hybrid DFT (HSE06) predicts that Sr5Nb2O10 [P21] has a computed smallest direct gap of 4.39 eV.